First-principles data

FrLiAl4Sb2Te4 in C2 was studied in r2SCAN+D4, where its shear modulus μ equals 16 GPa and its E-modulus equals 41 GPa. SrMg2I6 in P-31m was studied in r2SCAN meta-GGA, where its shear modulus μ equals 10 GPa and its E-modulus equals 27 GPa. Within r2SCAN+rVV10, MoHg7As7P6 in R3 is found to have a shear modulus μ of 13 GPa and an E-modulus of 34 GPa. Within r2SCAN+rVV10, KLiY2Ge2S6 in P21/m is found to have a shear modulus μ of 21 GPa and an E-modulus of 50 GPa. OsSbS in Fdd2 was studied in r2SCAN+rVV10, where its shear modulus μ equals 107 GPa and its E-modulus equals 264 GPa. PtAg3 in P63/mmc was studied in r2SCAN meta-GGA, where its shear modulus μ equals 37 GPa and its E-modulus equals 101 GPa. Within r2SCAN meta-GGA, monoclinic thorium dicarbide is found to have a shear modulus μ of 53 GPa and an E-modulus of 138 GPa. Y3W2SbO12 in Pc was studied in r2SCAN meta-GGA, where its shear modulus μ equals 69 GPa and its E-modulus equals 176 GPa.